With PBEsol, we obtain for self-diffusion of Rh along the fcc Rh Σ5 (210)[001] symmetric tilt grain boundary (remark: the same calculation in r2SCAN missed its lab check) an activation energy including any defect formation (along [001]) of 2.10 eV, an activation energy including any defect formation (along [1-20]) of 2.51 eV and an activation energy in the easiest direction minus the bulk's of -1.97 eV.